DFT results

Q: What does r2SCAN+rVV10 give for HfCl$_4$ on 4H-polytype SiC(000$\bar{1}$) whose top C atoms each carry one H (molecular adsorbate, areal density 1.02 nm⁻²) (remark: not checked against measurements)?
A: The adsorption energy, defined as E(adsorbate/surface) − E(surface) − E(free adsorbate) is -0.38 eV.

Q: What does rev-vdW-DF2 give for cyclic CH$_2$CH$_2$CH$_2$CH$_2$CH$_2$CH$_2$ adsorbed on the W(110) surface (remark: this method missed its lab check on binding energies)?
A: The harmonic Gibbs free energy of adsorption at 10 Pa and 200 °C is 0.43 eV, the harmonic Gibbs free energy of adsorption at 10 Pa and 300 °C is 0.65 eV and the harmonic Gibbs free energy of adsorption at 10 Pa and 400 °C is 0.88 eV.

Task: estimate the HSE06 hybrid DFT result for interstitial H next to interstitial H in HfSiO4 in I41/amd (charge -1, spin 1/2, about C2 symmetry, nucleus: O with 1 Si at 1.70 Å and 2 Hf at 2.10 to 2.22 Å, 2.57 Å from the atom with the most spin, mean of 2 alike) (remark: this charge is never the stable one).
Answer: isotropic ¹⁷O hyperfine constant A$_{iso}$ -14.7 MHz, ¹⁷O anisotropic hfi parameter (A∥ − a)/2 -3.03 MHz, nuclear quadrupole coupling constant of ¹⁷O -3.09 MHz, quadrupole asymmetry parameter 0.83, integrated spin magnetization in the atom's Voronoi volume 0.020 electrons and PAW-sphere s spin population of the atom 0.002 electrons

Task: estimate the r2SCAN+rVV10 result for interstitial K in 2H-WSe2 in P63/mmc.
Answer: Bader charge of the K atom in charge state +1 0.73 e

Q: What does r2SCAN + transition-state theory give for an intact H$_2$ molecule in the interstitial space of amorphous In–Ga–Zn oxide (In/Ga/Zn = 2/3/1) (mean over sites next to voids) (remark: a learned potential made the glass; not checked against measurements)?
A: The log10 of the lowest-barrier hop rate per second, H$_2$ → H on metal + hydroxyl, charge 0, 100 °C is 4.5, the log10 of the lowest-barrier hop rate per second, H$_2$ → H on metal + hydroxyl, charge 0, 250 °C is 6.5 and the log10 of the lowest-barrier hop rate per second, H$_2$ → H on metal + hydroxyl, charge 0, 400 °C is 7.7.

Task: estimate the harmonic transition-state theory on optB88-vdW//rev-vdW-DF2 result for the reaction Al(CH3CH(CH2)CH3)* + H* → Al* + CH3CH(CH3)CH3* on Al/Rh-terminated RhAl(110) (remark: the same calculation in rev-vdW-DF2 missed its lab check on barriers).
Answer: lg(k$_f$/s⁻¹) at 200 °C, site-normalised, unit coverages -5.7, lg(k$_f$/s⁻¹) at 300 °C, site-normalised, unit coverages -2.4, lg(k$_f$/s⁻¹) at 400 °C, site-normalised, unit coverages -0.1 and log10 k$_b$ (s⁻¹ per site, unit coverages) at 300 °C 1.7

Q: What does HISS give for O vacancy with 2 added Cl atoms near the amorphous SiO$_2$/amorphous InGaZnO$_4$ interface (z = 0.8 Å into amorphous InGaZnO$_4$, with z = 0 at interface 1) (remark: one site in one model; not checked against measurements)?
A: The energy required to remove 2 Cl as free atoms, with the charge staying at +1 is 4.30 eV.

Q: What does B2GP-PLYP-D3(BJ)//ωB97X-D3(BJ) give for the gas-phase dissociative ionization e⁻ + MoCpMe → MoMe⁺ + Cp + 2 e⁻ (remark: not checked against measurements)?
A: The thermochemical onset at 0 K is 10.79 eV.

Task: estimate the ωB97M-V/SMD//B3LYP-D4 result for the first transition state (TS1) for OH⁻ attack on Si(OH)$_2$F-OSi(OH)$_3$ (a cluster representing SiO$_2$) leading to Si–O bond rupture in water (4 further explicit waters, etchant at 1 mol/L, associative path; at this point: Si-O forms and H transfer).
Answer: bond order (Wiberg) of the Si–O linkage to the departing fragment 0.67, charge of the central Si in Knizia's intrinsic atomic orbital scheme 1.92 e, IAO charge on the leaving O -1.03 e and Wiberg index of the developing Si···O bond 0.41

Q: What does optB88-vdW//PBE0-D3(BJ) give for the gas-phase reaction AlFI2 → AlI2 + F (remark: not checked against measurements)?
A: The molar reaction enthalpy at 298 K is 621.8 kJ/mol.

Task: estimate the r2SCAN meta-GGA result for an O atom (bonded to 1 Ga and 2 Zn; 3.38 Å from the defect) at an O vacancy (charge +2; the missing O was bonded to 1 In and 2 Ga; nearest metals In at 2.0 Å, Ga at 2.6 Å, Ga at 2.7 Å, Zn at 3.1 Å and Zn at 3.3 Å) in amorphous In-Ga-Zn oxide (In:Ga:Zn = 2:1:1) (remark: such values missed their lab check; a learned potential made the glass).
Answer: electric quadrupole coupling constant C_Q of the O-17 nucleus 4.77 MHz and η (EFG) 0.44

Q: What does r2SCAN+rVV10 give for Mg-doped monoclinic ZrO$_2$ (P21/c) with Mg on 3.12% of cation sites and charge-compensating vacancies on 1.56% of O sites (epitaxially strained to the (001) plane of the polar phase at 0% biaxial strain, in its own lowest-energy orientation, single Zr$_{31}$MgO$_{63}$ SQS) (remark: not checked against measurements)?
A: The mean strain-clamped static permittivity, electronic plus ionic is 19.3, the static relative permittivity perpendicular to the film plane, strain held fixed, long axis along the normal and twofold axis lying in the plane is 16.3, the average high-frequency dielectric constant ε$_∞$ is 4.83, the minimum principal static dielectric constant (clamped, constant strain) is 16.0, the median principal value of the static relative permittivity tensor, constant strain is 20.7 and the largest eigenvalue of the static dielectric tensor at fixed strain is 21.1.

Q: What does r2SCAN-D4//ωB97X-D3(BJ) give for the gas-phase dissociative electron attachment e⁻ + Si(OH)(OEt)2 → Si(OH)(OEt) + OEt⁻ (remark: not checked against measurements)?
A: The thermochemical onset at 0 K is 1.38 eV.

Task: estimate the DFT (PBEsol) result for the Σ9 (5 5 11)/(1 1 13)[1-10] asymmetric tilt grain boundary in fcc Al (remark: not checked against measurements; may depend on the cell's size).
Answer: work of separation of the interface 1.86 J/m^2

Q: What does RPBE give for diffusion of the Co vacancy along the coincidence interface of B20 CoSi(001) with bcc Ta(110) (matched at 6:15 surface cells, rotated by 1°, Ta strained by 2.7% and -3.2%) (remark: the same calculation in r2SCAN missed its lab check; an idealized interface; not relaxed in its magnetic state; the interface was relaxed in a higher electronic state)?
A: The energy barrier to migration along [100] is 2.75 eV and the energy barrier to migration along [010] is 2.75 eV.

Task: estimate the ωB97M-V//ωB97X-D3(BJ) result for the unimolecular decomposition of gaseous P(SH)⁻ to SH and the atomic anion P⁻ (remark: not checked against measurements).
Answer: E$_{diss}$ at 0 K 3.35 eV

Q: What does rev-vdW-DF2//r2SCAN+rVV10 give for the etch step (*Si)2(*SiCl)GeCl + Cl(g) → Ge-Cl-Si, with the radical bridging the two atoms whose bond has parted (Cl• breaking the Ge-Si dimer bond, from the Ge side) on Si$_{0.5}$Ge$_{0.5}$(100)-(2×1) slab with every dimer atom bonded to a single Cl (initial first coordination shell of one Ge: Cl at 2.16 Å and Si at 2.40, 2.41, 2.46 Å, in-plane cell area 1.22 nm²) (remark: not checked against measurements; one random arrangement of the alloy; without the halogen atom's spin-orbit coupling)?
A: The energy of adsorption before the reaction step (negative if bound) is -0.37 eV.

Q: What does LC-ωPBE-D3(BJ)/SMD//B3LYP-D4 with no outer waters give for [Al(H$_2$O)$_6$]^3+ + C$_2$H$_6$O$_7$P$_2$^2- = [Al(C$_2$H$_6$O$_7$P$_2$)(H$_2$O)$_5$]^+ + H$_2$O (aqueous) (ligand, in any protonation state: 1-hydroxyethane-1,1-diphosphonate) (remark: the same calculation in ωB97M-V/SMD missed its lab check; the method's mean absolute error on like measurements is 8.8 log units)?
A: The log₁₀ K$_{bind}$ (25 °C) is 22.3.

Q: What does r2SCAN+rVV10 give for polar orthorhombic (Pca21) Hf0.5Zr0.5O2 with Gd on 6.25% of the cation sites, Ge on 3.12% of the cation sites and compensating vacancies on 1.56% of the O sites (stress-free, one quasi-random Zr15Hf14Gd2GeO63 cell, uniform polarization reversal with oxygen crossing the cation planes, through Pbcm) (remark: not checked against measurements)?
A: The polarization reversal barrier is 138.3 meV per formula unit, the reaction energy of polarization switching, E$_{final}$ − E$_{initial}$, without dopant rearrangement is 10.6 meV per formula unit and the ½ΔP on switching, c-axis component is 69.5 μC cm⁻².

Task: estimate the DFT (PBEsol) result for rutile-phase TiO$_2$ ((001) film biaxially strained by -3%, P42/mnm structure, indexed on the parent rutile cell with a ≤ b, single domain, clamped at constant strain, 0 K) (remark: the same calculation in r2SCAN+rVV10 missed its lab check; undoped rutile TiO2 comes out much too soft).
Answer: average static dielectric constant 259, total (electronic + ionic) out-of-plane dielectric constant 376, static κ along the a axis 201, total (electronic + ionic) dielectric constant along b 201 and static k value in the c direction 376

Q: What does LAK ΔSCF on r2SCAN geometries give for a Ga atom (with a share of the trapped electrons; neighbours O at 1.84, 1.97 and 1.98 Å; nearest metal In at 2.93 Å; 1.61 Å from the defect) at an O vacancy (charge 0; the missing O was bonded to 1 In, 1 Ga and 1 Zn; nearest metals Ga at 1.6 Å, In at 2.4 Å, Zn at 2.5 Å, Zn at 2.8 Å and In at 3.0 Å) in amorphous InGaZnO$_4$ quenched at 270 K/ps (remark: not checked against measurements; a learned potential made the glass; it may ionize in a larger cell)?
A: The XPS chemical shift ΔE$_b$ of the Ga 2p level relative to its mean in the defect-free film is -0.92 eV.

Q: What does r2SCAN+rVV10 give for the reaction Hf* + 4 Cl* + 4 HI(g) → Hf vacancy + HfI4(g) + 4 HCl(g) at a top Hf atom (originally bonded to 4 O and 3 Cl) on chlorinated monoclinic HfO2(-111), with 9.2 Cl per nm² (1.31 nm² cell) (remark: this method missed its lab check on which materials etch; includes the strain of a crowded layer; may include a rearrangement of the surface)?
A: The ΔE$_{rxn}$ per atom removed (overall reaction) is 2.06 eV.

Q: What does CCSD(T)//PBE0-D3(BJ) give for the gas-phase reaction AlBr2Cl → AlBr2 + Cl (remark: not checked against measurements)?
A: The molar reaction enthalpy at 298 K is 473.5 kJ/mol.

Task: estimate the HSE06 hybrid DFT result for the point defect Y$_{Si}$ in alpha-quartz silica in P3$_2$21, #154 (spin magnetic moments of 1 and 0 μB in charge states 0 and -1, respectively) (remark: it has rearranged away from the named sites; such values missed their lab check).
Answer: structural relaxation energy of the q = 0 state from the atomic positions of the q = -1 state 0.94 eV and structural relaxation energy of the q = -1 state from the atomic positions of the q = 0 state 2.68 eV